First-principles data

Mo6GaSi [#200] by r2SCAN -> shear modulus 137 GPa, Young's modulus 348 GPa, Poisson ratio 0.27, density 9.44 g/cm³, hydrostatic bulk modulus 254 GPa, universal anisotropy index 0.17
Sr2CuSi3 [#69] by r2SCAN -> shear modulus 54.0 GPa, Young's modulus 128 GPa, Poisson ratio 0.18, density 3.96 g/cm³, hydrostatic bulk modulus 65.0 GPa, universal anisotropy index 0.40
La3Ni4P4O2 [#139] by r2SCAN -> shear modulus 51.4 GPa, Young's modulus 133 GPa, Poisson ratio 0.29, density 6.31 g/cm³, hydrostatic bulk modulus 100 GPa, universal anisotropy index 0.96
ZnNiVO4 [#20] by r²SCAN+U -> shear modulus 66.6 GPa, Young's modulus 178 GPa, Poisson ratio 0.34, density 5.47 g/cm³, hydrostatic bulk modulus 185 GPa, universal anisotropy index 0.48